Simulation summary

Formula  Case  Functional  Remark  Result
amorphous Ga-Zn oxide (Ga:Zn = 2:1)  Zn atom (bonded to 4 O; 3.25 Å from the defect) at interstitial H (charge +1; as a hydroxyl; nearest metals Ga at 2.5 Å, Zn at 2.6 Å, Ga at 3.2 Å, Zn at 3.3 Å and Ga at 3.3 Å)  r²SCAN  not checked against measurements; a learned potential made the glass; includes a lasting rearrangement of the glass; without the cell's charged background, about 0.2 eV higher per unit of positive charge; with the core hole its sign may differ  ΔE_B(Zn 1s, initial state) with respect to the pristine-film Zn average 0.28 eV; Zn 1s binding energy shift in the initial-state approximation, relative to the same atom without the defect -0.15 eV
amorphous ternary oxide containing indium and gallium in a mole ratio of 2 to 1  O atom (of a hydroxyl; neighbours In at 2.09 Å (which has 6 O), In at 2.32 Å (6 O), In at 2.39 Å (7 O); H at 0.986 Å; 0.99 Å from the defect) at interstitial H (charge -1; as a hydroxyl; nearest metals In at 2.1 Å, In at 2.4 Å, In at 2.4 Å, In at 2.7 Å and In at 2.8 Å)  LAK on r2SCAN geometries  such values missed their lab check; a learned potential made the glass; the structure isn't a minimum in HSE06; it may ionize in a larger cell; metals trap two of the electrons, and in HSE06 such forms are almost never as stable as charge +1  ¹⁷O quadrupole coupling constant (C_Q) -6.51 MHz; electric-field-gradient (EFG) asymmetry η 0.48
transition state 2 for oxidative attack of aqueous H₂O₂ on the Ge-Si bond of the SiGe model cluster Ge(SiH₃)(OH)₂-SiH₃  6 further explicit waters, etchant at 1 mol/L, multistep oxidation; at this point: H transfer  B3LYP-D4/C-PCM  -  Ge–Si(leaving group) distance 2.476 Å; unsigned wavenumber of the imaginary mode 449 cm⁻¹
(0001) surface of β-Si₃N₄ bearing 6.0 NH₂ and 6.0 NH per square nanometer  band of the Si-N stretch of NH2 bonded to Hf and Si (the lower in wavenumber of 2 such; one mode per cell) at the reacting site after the step N-H* + HfBr4 → N-HfBr3* + HBr, A_cell = 1.5 nm²  PBEsol  not checked against measurements; the product may have lower forms; less sure, as it couples to atoms that were held  I_IR per cell (E ⊥ surface) 4.4 km/mol
WSe₂ (6L, AbA-BcB-AbA-BcB-CaC-BcB)  stacking listed bottom to top, anions in uppercase  HSE06 on r2SCAN+rVV10 geometries  not checked against measurements  share of the VBM partial charge density in layer 6 from the bottom 8 %; conduction-band minimum (CBM) located 0.56 of the way from Γ to K, measured from the upper-surface vacuum level -3.620 eV; proportion of the conduction-band-edge state localised in layer 1 from the bottom 8 %; proportion of the conduction-band-edge state localised in layer 2 from the bottom 21 %; proportion of the conduction-band-edge state localised in layer 3 from the bottom 36 %; proportion of the conduction-band-edge state localised in layer 4 from the bottom 23 %
Pd at the coincidence-site interface formed by joining Mo(110) to Ru(0001)  area per solute 1.05 nm², surface cell ratio 15:16, relative rotation 24.7°, residual Ru strain 3% / 0.9%  RPBE  the same calculation in r2SCAN missed its lab check; an idealized interface, with no sites tried inside the Ru  effect of solute on work of separation, per solute atom, Rice-Wang (positive = cohesion-enhancing, negative = embrittling), Mo-side fracture surface carrying the solute -0.78 eV
substrate-free ZrO₂ film with a thickness of 6 cation layers, cut parallel to the (100) plane of the polar Pca21 crystal  polarization axis c, 1×2 in-plane supercell, no surface passivation, 1 Zr replaced by Ca plus 1 O vacancy per 51 Å², substitution in the cation layer nearest the surface  PBEsol on r2SCAN+rVV10 geometries  not checked against measurements; the doped film is only metastable  solution energy per Ca from rock-salt (B1) CaO, precipitating monoclinic ZrO₂ -0.256 eV per Ca; doping-induced change in the vacuum level difference (dopant-side surface minus opposite surface) -0.68 eV
m-HfO₂  Si-on-Hf substitution complexed with an O-site vacancy (Si_Hf–V_O), O site with 3 Hf ligands, mean bond length 2.08 Å, net spin moment 0 μB when the charge is -2 and 1 μB when it is -3, metastable geometry at charge -2  HISS + one-dimensional multiphonon theory with HSE06 coupling  it has rearranged away from the named sites; one charge is never the lowest (negative U); such values missed their lab check badly, and real capture can be far faster  direct multiphonon-emission cross section for conduction-band electron capture at 300 K, q = -2 2.3e-20 cm²
Si₀.₅Ge₀.₅(100)-2×1:H (one per dimer atom) + O (1.6 per nm²)  recoil ejection of SiH from the surface, single-trajectory MD, 11.69 eV recoil of the whole SiH group along the outward surface normal, 2 Si-Ge and 1 Si-O bonds to the surface, Si 1.36 Å below the highest atom, 1.22 nm² cell, 0 K  r2SCAN molecular dynamics  -  magnetic moment summed over the atomic spheres of the SiH at 6.11 fs 0.00 μB; magnetic moment summed over the atomic spheres of the SiH at 12.92 fs 0.00 μB; magnetic moment summed over the atomic spheres of the SiH at 19.96 fs 0.18 μB; magnetic moment summed over the atomic spheres of the SiH at 30.08 fs 0.08 μB; magnetic moment summed over the atomic spheres of the SiH at 42.14 fs 0.11 μB; magnetic moment summed over the atomic spheres of the SiH at 56.86 fs 0.18 μB
a regular Si-Si bond near the interface of SiO2 on Si(001) (model 3)  1.6 Å into the Si from interface 1, total charge 0, reaction: Si-Si + H2S → Si-SH + H-Si  r2SCAN + harmonic transition-state theory  one path at one site in one model; an end point may not be fully relaxed; more than one step, with one saddle converged; only H's modes are counted, with one too many at the saddle; no tunnelling; not checked against measurements  hydrogen-to-deuterium isotope effect on the forward reaction rate at 125 °C 1.4; hydrogen-to-deuterium isotope effect on the forward reaction rate at 400 °C 1.2
amorphous ternary oxide containing gallium and zinc in a mole ratio of 1 to 5  Zn atom (with a share of the trapped electrons; neighbours O at 1.99, 2.15 and 2.15 Å; nearest metal Zn at 2.42 Å; 1.63 Å from the defect) at an O vacancy (charge 0; the missing O was bonded to 1 Ga and 2 Zn; nearest metals Zn at 1.6 Å, Zn at 1.6 Å, Ga at 2.4 Å, Zn at 2.7 Å and Zn at 2.8 Å)  HSE06 ΔSCF on r2SCAN geometries  not checked against measurements; a learned potential made the glass  Zn 2p binding energy relative to the average for zinc in the defect-free film -0.27 eV
amorphous ternary oxide containing indium and zinc in a mole ratio of 1 to 5  In atom (neighbours O at 2.13, 2.15, 2.17, 2.23, 2.32 and 2.36 Å; nearest metal Zn at 3.15 Å; 5.19 Å from the defect) at an O vacancy with one H 2.7 Å away (charge 0; as H on metal; the missing O was bonded to 1 In and 2 Zn; the metals nearest to the vacant site are In at 1.7 Å, Zn at 2.2 Å, Zn at 2.5 Å, Zn at 2.6 Å and Zn at 3.1 Å)  HSE06 on r2SCAN geometries  a learned potential made the glass; this form is never the stable one in HSE06  integrated s spin density within the atom's PAW sphere 0.000 electrons; p component of the local spin magnetization in the PAW sphere 0.000 electrons; local d spin magnetization in the PAW sphere 0.001 electrons
monolayer GaSe-type InTe on a polar monolayer of α-In2Se3-type Ga2Se3  √3×√3 on 2×2 cells, rotated by 30°, the polar layer strained to fit, the polar layer's dipole towards GaSe-type InTe, which lies on its fourfold side  HSE06 on r2SCAN+rVV10 geometries  not checked against measurements  valence band maximum relative to the vacuum above (at 0.54 of the way from Γ to M in the supercell's folded zone) -5.173 eV; share of the VBM partial charge density in layer 1 from the bottom 100 %; share of the VBM partial charge density in layer 2 from the bottom 0.00 %; vacuum-aligned CBM (top-surface vacuum, supercell Γ) -3.644 eV; proportion of the conduction-band-edge state localised in layer 1 from the bottom 17 %; proportion of the conduction-band-edge state localised in layer 2 from the bottom 83 %
the gas-phase dissociative ionization e⁻ + Zr(OMe)4(SMe2) → Zr(OMe)3(SMe2) + OCH3⁺ (rearranged) + 2 e⁻  -  B2GP-PLYP-D3(BJ)//ωB97X-D3(BJ)  not checked against measurements  thermochemical threshold E_th(0 K) 12.09 eV
O split-off from the MoO₂(acac)2 adsorbate, leaving MoO(acac)2* and O*, on Mo(110) precoated with 4.6 H per square nanometre  1.75 nm² cell, acac: acetylacetonate  rev-vdW-DF2  this method missed its lab check on clean surfaces' barriers; an adsorbed state may be short-lived  forward barrier E_a,fwd, referenced to the adsorbed reactant 0.25 eV
rutile GeO₂ with 5.6 substitutions per nm² (2 F for one O) on its originally clean (110) facet  reaction O(surface) + F2(g) → 2 F(surface) + 1/2 O2(g), A = 1.07 nm² per surface cell  RPBE//r2SCAN+rVV10  not checked against measurements; sensitive to the slab's thickness  average reaction energy from zero to this coverage -3.62 eV